## K2PdHgH6 (Fm-3m)
DFT-r2SCAN results
energy above hull (E_hull): 35 meV atom⁻¹
cohesive energy: 2.26 eV atom⁻¹
density ρ: 4.49 g/cm³
formation energy E_f calculated with spin–orbit coupling (SOC): -0.230 eV atom⁻¹

## Y2MgZrN (P4/mmm)
DFT-r2SCAN results
unscreened free-carrier plasma energy ħω_p: 3.30 eV
minimum unscreened plasma energy over polarizations: 3.24 eV
lowest plasmon energy: 11.94 eV
solar absorptance of an opaque sample: 52 %
T_vis of a 10 nm film: 28 %
width of the hyperbolic frequency range: 0.00 eV